First-principles data

* CoNi6Sb (P4/mmm), +1% biaxial strain in the (110) plane, other dimensions held: r2SCAN magnetic moment 0.6 μB/atom
* ZnPt2Fe (P4/mmm, #123), (001) in-plane biaxial strain of +1.2%: SOGGA magnetic moment 0.9 μB/atom
* VMo2TaSe8 (P3m1), +1.5% uniaxial strain along [11-20], other dimensions held: HSE06 magnetic moment 0.1 μB/atom
* In2MnS2Se2 (C2, #5), moments aligned ↑↑↓: HSE06 magnetic moment 0.2 μB/atom
* Pt2Co3Mo3 (Pmm2, #25): HSE06 magnetic moment 0.9 μB/atom
* Ti3GeO (Pm-3m, #221): optB88-vdW (remark: doubtful) magnetic moment 0.3 μB/atom
* Zr2Mn2CGe2 (I4/mmm, #139): PBEsol magnetic moment 0.3 μB/atom
* FeAlAg2Cl6I2 (P1, #1), FM spin arrangement: PBEsol magnetic moment 0.4 μB/atom